Within LAK on r²SCAN geometries, an O atom (bonded to 1 In, 1 Ga and 1 Zn; 3.32 Å from the defect) at an O vacancy holding one H (charge -1; as H on metal; the missing O was bonded to 2 In and 2 Zn; nearest metals In at 1.7 Å, Zn at 1.8 Å, In at 2.1 Å, Zn at 2.3 Å and Ga at 3.4 Å) in amorphous InGaZnO4 of low density (5.24 g/cm³) (remark: such values missed their lab check; a learned potential made the glass; it may ionize in a larger cell; metals trap two of the electrons, and in HSE06 such forms are almost never as stable as charge +1) is found to have a quadrupole coupling C_Q of ¹⁷O of -4.46 MHz.